Simulation summary

HgCdS2 (space group Pna21), Li on Hg's site, in the growth that favours it most; r²SCAN+rVV10 with HSE06 band edges (remark: further charges may be stable); charge-state +1 formation energy (EF at the VB maximum): 0.74 eV; charge-state -1 formation energy (EF at the VB maximum): 1.00 eV
InAlVF6(11-20) surface (space group P312, #149), outermost layer F, subsurface F and F, from the bulk band edges; r²SCAN+U; VBM depth below vacuum: 4.67 eV